{"formula": "amorphous oxide of In and Ga in the atomic ratio 1:2", "case": "In atom (with a share of the trapped electrons; neighbours O at 2.13, 2.14, 2.22 and 2.25 Å; H at 2.33 Å; nearest metal Ga at 2.62 Å; 1.63 Å from the defect) at an O vacancy holding one H (charge -1; as H on metal; the missing O was bonded to 2 In and 1 Ga; nearest metals In at 1.6 Å, Ga at 1.8 Å, In at 2.5 Å, Ga at 3.1 Å and Ga at 3.3 Å)", "xc": "LAK on r2SCAN geometries", "remark": "such values missed their lab check, which had only other elements; a learned potential made the glass; metals trap two of the electrons, and in HSE06 such forms are almost never as stable as charge +1", "¹¹⁵In nuclear quadrupole coupling constant (C_Q) [MHz]": -225, "asymmetry parameter of the nuclear quadrupole interaction": 0.34}
{"formula": "missing silicon atom near the interface of pseudomorphic Si0.5Ge0.5 on Si(001)", "case": "2.1 Å into Si0.5Ge0.5 from interface no. 1, site having 1 Ge and 3 Si atoms as bonding partners", "xc": "TASK", "remark": "one site in one model; the same calculation in HSE06 missed its lab check", "trap energy E_T − E_V for the 0/-1 transition, with respect to the Si0.5Ge0.5 valence band [eV]": 0.23, "trap energy E_T − E_V for the -1/-2 transition, with respect to the Si0.5Ge0.5 valence band [eV]": 0.60}
{"formula": "the reaction AlH(CH3)2* → AlH(CH3)* + CH3* on Al/Ir-terminated IrAl(110) precovered with 7.8 CH3 per nm²", "case": "1.02 nm² cell", "xc": "r2SCAN+rVV10//rev-vdW-DF2", "remark": "this method puts whole depositions too far uphill; an adsorbed state may be short-lived; the surface itself rearranges; the layer rearranges into a higher form than its reference, and a lower one may exist", "reaction energy at infinite separation of the adsorbed species [eV]": -0.10}
{"formula": "Mo", "sg": "Im-3m", "case": "Cu-B pair (Cu on Mo's site and interstitial B), 108-site supercell, 1.87 Å apart, sharing no host neighbours, B beside 5 Mo", "xc": "RPBE on rescaled r2SCAN geometries", "remark": "not checked against measurements; the interaction reaches far, so further shells and periodic images may matter", "binding energy (positive for attraction) [eV]": 0.858}